rMS-RPBEl run on D019 SnTi3 (P63/mmc), vanadium dopant on a tin site, 1 in 6 (remark: doubtful: it includes the strain energy of another functional's geometry) finished: substitution energy E_sub = 1.97 eV
r2SCAN+D3(BJ)-ATM+SOC run on Ca4MgAu (F-43m), Cu substituting for Mg, 1 in 4 finished: substitution energy E_sub = 0.67 eV
r2SCAN+SOC run on MoTa3N4 (P2/m), B_{N} center (next to 1 Mo and 5 Ta), 1 in 16 (remark: doubtful: it includes the strain energy of another functional's geometry) finished: substitution energy E_sub = 1.73 eV
GGA-PBEsol run on Al (I4/mmm), Pb_{Al} center, 1 in 36 finished: substitution energy E_sub = 1.40 eV
GGA-PBEsol run on Cu4IrNb (F-43m), Ru_{Cu} center, 1 in 16 finished: substitution energy E_sub = 1.08 eV
LDA run on stannite SnCdCu2Se4 (I-42m), Sc_{Sn} center, 1 in 4 (remark: doubtful: it includes the strain energy of another functional's geometry) finished: substitution energy E_sub = -2.26 eV
r²SCAN run on InRhIrZr (I-4m2), Cu_{Ir} center, 1 in 8 finished: substitution energy E_sub = 1.47 eV
PET-OMat-S (machine-learned potential) run on Ta2GaC MAX phase (P63/mmc), Ge substituting for Ga, 1 in 8 finished: substitution energy E_sub = 0.12 eV
PET-OMAD-S (machine-learned potential) run on TiPd2 (I4/mmm), Zr substituting for Ti, 1 in 9 finished: substitution energy E_sub = -0.22 eV
r²SCAN run on B20 NiSi (P213), Zn substituting for Si, 1 in 16 finished: substitution energy E_sub = -0.90 eV
SevenNet-0 (machine-learned potential) run on Zn3FeY4 (P4/mmm), Mg_{Zn} center (14-fold site), 1 in 12 finished: substitution energy E_sub = 0.50 eV
PET-OMat-S (machine-learned potential) run on Pd2La2PAsO2 (P4mm), Sn_{As} center, 1 in 4 finished: substitution energy E_sub = 0.09 eV
rMS-RPBEl run on Ag6La2Ca (P6/mmm), Zr_{La} center, 1 in 6 (remark: doubtful: it includes the strain energy of another functional's geometry) finished: substitution energy E_sub = 1.29 eV
r²SCAN run on Ba4GeP (P4/mmm), Cl substituting for P, 1 in 4 finished: substitution energy E_sub = -0.49 eV
r²SCAN run on Al2CuIrRu2 (P4/mmm), Au_{Ru} center, 1 in 8 (remark: doubtful) finished: substitution energy E_sub = -0.34 eV
revTPSS run on NbPO5 (P4/nmm), vanadium dopant on a niobium site, 1 in 4 (remark: doubtful: it includes the strain energy of another functional's geometry) finished: substitution energy E_sub = 2.22 eV
GGA-PBEsol run on Sn2Ge2STe3 (R3m), Sb_{Sn} center (3-fold site), 1 in 8 finished: substitution energy E_sub = 1.06 eV
MACE-MPA-0 (machine-learned potential) run on Cd5Zn5S8Te2 (P1), Sb substituting for Cd (site 5 of 5), 1 in 10 finished: substitution energy E_sub = 2.05 eV
r²SCAN run on Nb2Al (I4/mcm), Zn substituting for Al, 1 in 16 finished: substitution energy E_sub = 0.52 eV
r2SCAN+SOC run on rock-salt InAs, Sc_{In} center, 1 in 16 (remark: doubtful) finished: substitution energy E_sub = -2.25 eV
r2SCAN+D3(BJ) run on Cu2Ti (P63/mmc), Zn_{Cu} center (site 1 of 2), 1 in 24 (remark: doubtful: it includes the strain energy of another functional's geometry) finished: substitution energy E_sub = -0.34 eV
SCAN+rVV10 run on Ca4SeTe3 (Cmmm), I substituting for Se, 1 in 4 (remark: doubtful: it includes the strain energy of another functional's geometry) finished: substitution energy E_sub = 1.48 eV
SevenNet-0 (machine-learned potential) run on MoWSeTe3 (Pmm2), Sb_{Te} center (site 1 of 3), 1 in 12 (remark: doubtful: it includes the strain energy of another functional's geometry) finished: substitution energy E_sub = 0.45 eV
PET-OMAD-S (machine-learned potential) run on Zn2Pt3La2 (P21/m), Au_{Zn} center, 1 in 8 finished: substitution energy E_sub = 0.24 eV
LDA run on 2H-WTe2 (P63/mmc), As substituting for W, 1 in 8 (remark: doubtful: it includes the strain energy of another functional's geometry) finished: substitution energy E_sub = 2.39 eV
r²SCAN run on PdNiGa (P4/nmm), Ge substituting for Ga, 1 in 8 finished: substitution energy E_sub = -0.12 eV
PET-OMAD-S (machine-learned potential) run on Pt2TiScCa (I-4m2), Nb_{Sc} center, 1 in 5 finished: substitution energy E_sub = 1.30 eV
LDA run on CuBC4N4 (P-43m), Ga_{N} center, 1 in 16 (remark: doubtful: it includes the strain energy of another functional's geometry) finished: substitution energy E_sub = 5.00 eV
LDA run on InSiTe3 (P-31m), Ga substituting for Te, 1 in 18 (remark: doubtful: it includes the strain energy of another functional's geometry) finished: substitution energy E_sub = 1.43 eV
r2SCAN+SOC run on FeB-type TiSi (Pnma), Sb substituting for Ti, 1 in 16 (remark: doubtful: it includes the strain energy of another functional's geometry) finished: substitution energy E_sub = 5.29 eV
r²SCAN run on AgZrHf (I4mm), Na_{Zr} center, 1 in 9 finished: substitution energy E_sub = 2.11 eV
optB88-vdW run on Sn3Ge3Si (Cm), In_{Sn} center (site 5 of 6), 1 in 18 (remark: doubtful: it includes the strain energy of another functional's geometry) finished: substitution energy E_sub = 0.15 eV